## monoclinic ZrO2 in P21/c, N on O's site next to N on O's site, charge +4, at a 3-fold site of O, C1 symmetry
r²SCAN results
N–N bond length at the defect: 1.114 angstrom
net integrated spin magnetization: 0 μB

## amorphous In-Ga-Zn oxide (In:Ga:Zn = 5:1:6), O atom (neighbours Zn at 1.94 Å (which has 4 O), Zn at 2.01 Å (5 O), Zn at 2.04 Å (4 O), In at 2.05 Å (4 O)), defect-free, quenched sample 4, 1 eV broadening, energy scale calibrated to ZnO's measured peak
r2SCAN with half a core hole results
remark: such values missed their lab check; a learned potential made the glass
O K-edge XANES onset energy at σ = 0.25 Mb: 531.50 eV
O K-edge XAS centroid (528–548 eV): 538.88 eV
O K-edge XAS peak position (1st of 2 peaks): 535.9 eV
O K-edge NEXAFS peak energy (2nd peak out of 2): 546.6 eV

## an O vacancy in amorphous In-Ga-Zn oxide (In:Ga:Zn = 1:3:6), 154-atom sample no. 2, Fermi level at the conduction band minimum, against ½O2
HSE results
remark: a learned potential made the glass; not checked against measurements; corrected for the glass's own relaxation
formation plus migration energy for long-range diffusion, from the lowest-energy site, charge state +2: 4.21 eV

## P2 adsorbed on Si-terminated MnP-type RhSi(011) (axes b < a < c)
r2SCAN+rVV10//rev-vdW-DF2 results
remark: the same calculation in rev-vdW-DF2 missed its lab check
energy of formation from PH3(g) and H2(g): -1.56 eV

## amorphous SiO2 with 4.1 Si-CH3 groups/nm², surface Si atom (bonded to 3 O, and to O of the adsorbate; 1.5 Å below the adsorbate-free surface's top heavy atom) beside reacted acetone (turned into C4H9O (with CH3 from the slab, on Si)), surface coverage 0.69 nm⁻²
r2SCAN on r2SCAN+rVV10 geometries results
remark: one small patch, and a learned potential made the glass; other products may be lower
Bader atomic charge q(Si) in the electronic ground state: 3.21 e
final-state Bader charge of Si, including the core-hole charge: 3.44 e

## ZrN/Al0.67Sc0.33N/ZrN stack in short circuit ((0001)-oriented wurtzite film, Zr-terminated (111) electrodes), 8 cation layers, cation-ordered alloy with the minority species in zigzag chains, rocksalt-structured ZrN strained into lattice match with the film, sharp-interface monodomain model, layers indexed from the interface at the tail of P
r2SCAN+rVV10 results
remark: not checked against measurements
layer-resolved density of states at E_F for cation layer 7: 0.0046 per eV per cation
layer-resolved density of states at E_F for cation layer 8: 0.014 per eV per cation

## amorphous Ga-Zn oxide (Ga:Zn = 1:2), Zn atom (bonded to 4 O; 3.70 Å from the defect) at an O vacancy (charge +2; the missing O was bonded to 4 Zn; nearest metals Zn at 2.1 Å, Zn at 2.4 Å, Zn at 2.5 Å, Zn at 2.9 Å and Ga at 3.0 Å)
HSE06 on r2SCAN geometries results
remark: such values missed their lab check; a learned potential made the glass; includes a lasting rearrangement of the glass
C_Q(⁶⁷Zn): 8.8 MHz

## In2O3 with an amorphous structure, In atom (bonded to 6 O at 2.12 to 2.34 Å), quenched, defect-free, sample ID 3
r²SCAN results
remark: such values missed their lab check, which had only other elements; a learned potential made the glass
¹¹⁵In nuclear quadrupole coupling constant (C_Q): 188 MHz
asymmetry parameter η of the electric field gradient tensor: 0.58